Simulation summary

Task: estimate the hybrid DFT (HSE06) result for Ti adatom on a freestanding 2H-MoTe$_2$ monolayer (remark: the same atoms are lower as another defect; not checked against measurements).
Answer: binding energy of the free neutral atom to the sheet (positive if bound) 1.39 eV

Task: estimate the hybrid DFT (HSE06) result for interstitial boron within the layer of free-standing single-layer 2H-WSe$_2$ (remark: the same atoms are lower as another defect; not checked against measurements).
Answer: binding energy of the free neutral atom to the sheet (positive if bound) 3.21 eV

Q: What does hybrid DFT (HSE06) give for an adatom of Ag on free-standing monolayer 2H-MoS2 (remark: not checked against measurements)?
A: The binding energy of the free neutral atom to the sheet (positive if bound) is 0.36 eV.

Task: estimate the r2SCAN+rVV10 result for Hf adatom on a freestanding h-BN monolayer (remark: not checked against measurements).
Answer: binding energy of the free neutral atom to the sheet (positive if bound) 0.87 eV

Q: What does hybrid DFT (HSE06) give for interstitial Ga inside the layer in free-standing monolayer GaSe (remark: the same atoms are lower as another defect; not checked against measurements)?
A: The binding energy of the free neutral atom to the sheet (positive if bound) is -0.17 eV.

Task: estimate the hybrid DFT (HSE06) result for an adatom of C on free-standing monolayer 2H-WS2 (remark: the same atoms are lower as another defect; not checked against measurements).
Answer: binding energy of the free neutral atom to the sheet (positive if bound) 1.52 eV

Task: estimate the rev-vdW-DF2 result for Pt interstitial inside the layer of free-standing monolayer 1T-PtSe$_2$ (remark: the same atoms are lower as another defect; not checked against measurements).
Answer: binding energy of the free neutral atom to the sheet (positive if bound) 3.16 eV

Task: estimate the hybrid DFT (HSE06) result for an adatom of S on free-standing monolayer GeS (puckered) (remark: not checked against measurements).
Answer: binding energy of the free neutral atom to the sheet (positive if bound) 2.75 eV